{"compound": "hydroxylated α-cristobalite SiO2(101) (single silanols, 4.9 OH/nm²)", "system": "reaction O-AlEt2* + NH2 → O-AlEt(CH2CH2)* + NH3 (hydrogen abstraction by a radical; following O-H* + AlEt3 → O-AlEt2* + C2H6; the grafted Al is bonded to one O and one OH of the surface), simulation cell of area 1.63 nm²", "method": "HSE06-D3(BJ)//r²SCAN+rVV10", "remark": "not checked against measurements", "energy of reaction ΔEr (reactants and products both separated) [eV]": -0.53, "reaction energy from isolated reactants to adsorbed products (before desorption) [eV]": -1.28, "gaseous product desorption energy [eV]": 0.74}
{"compound": "AlH2F* on Ru(0001)", "method": "rev-vdW-DF2", "remark": "this method missed its lab check", "surface binding energy of the adsorbate, Eb (negative if bound) [eV]": -3.51, "E_f [reference phases: Al(s), HF(g), H2(g)] [eV]": -3.95}
{"compound": "interstitial H in amorphous InGaZnO4 of low density (4.75 g/cm³)", "system": "mean over samples", "method": "HSE06 (relaxed in HSE06) + transition-state theory with r²SCAN prefactors", "remark": "a learned potential made the glass; the activation energy is too high, to judge by measurements", "Ea of defect diffusion in charge state +1, 100–400 °C [eV]": 1.50}
{"compound": "single Ga_Mo defect on a site 2.3 Å under the stepped (321) surface of Mo", "method": "BEEF-vdW on rescaled rev-vdW-DF2 geometries", "remark": "the same calculation in rev-vdW-DF2 missed its lab check on pure metals", "substitution energy E_sub with GaH3 gas minus 3/2 H2 as the Ga reservoir and solid Mo as the Mo reservoir [eV]": -1.28, "segregation energy relative to the equivalent site 4.0 Å below the surface (negative if this site is favored) [eV]": 0.10}
{"compound": "zinc-blende BP", "space_group": "F-43m", "system": "beryllium incorporated on the boron sublattice (Be_B), defects of charge -1 at 1 × 10²⁰ cm⁻³, no scattering by free electrons or holes", "method": "r²SCAN + T-matrix and Boltzmann transport", "remark": "this method missed its lab check on dopants that give free carriers", "κL at 200 K [W m-1 K-1]": 598, "κL at 400 K [W m-1 K-1]": 247, "κL at 600 K [W m-1 K-1]": 159}
{"compound": "Si(001)-2×1 surface without adsorbates", "system": "band of the Sb-H stretch of SbH2 bonded to Si (the lower in wavenumber of 2 such; one mode per cell) at the reacting site after the step SbH3(g) → SbH2* + H* (at the two atoms of one dimer (bare Si and bare Si)), simulation cell of 2.4 nm²", "method": "r²SCAN+rVV10", "remark": "not checked against measurements; this method's intensities are noisy on Si and Ge, and weak ones by twofold or more; the product may have lower forms", "IR intensity per cell with the field normal to the surface [km/mol]": 1.1}
{"compound": "monoclinic HfO2", "space_group": "P2_1/c", "system": "molybdenum in an interstitial position (Mo_i), charge +3, spin 1/2, about C1 symmetry, nucleus: Mo with 7 O at 2.03 to 2.29 Å and 1 Hf at 2.50 Å, part of the defect and with the most spin", "method": "HSE06", "remark": "transition-metal guests' couplings missed their lab check; the orbital term is left out, and may be large", "isotropic ⁹⁵Mo hyperfine coupling a [MHz]": 48.8, "axial ⁹⁵Mo hyperfine coupling b (A∥ = a + 2b) [MHz]": -25.5}
{"compound": "a-Al2O3 with a surface OH coverage of 7.2 per nm²", "system": "reaction O-H* + MoOF4 → O-MoOF3* + HF at a full inhibitor layer of aniline (bound by aniline + OH* → C6H6N* + H2O; 4.5 per nm²), cell footprint 1.11 nm², gas pressure set to 10 Pa", "method": "transition-state theory on HSE06-D3(BJ)//r²SCAN+rVV10", "remark": "not checked against measurements; from a constrained structure, not a true saddle; includes a rearrangement of the surface; its electronic state is in doubt; one patch of a glass that a learned potential made; other bonds change too; the slab has a lower form; the true top may be higher; with estimated vibrations", "log10 of net reaction events per site per second at 250 °C, disregarding competing reactions": -16.5, "log10 of net reaction events per site per second at 400 °C, disregarding competing reactions": -13.0, "log10 of net reaction events per site per second at 550 °C, disregarding competing reactions": -10.8}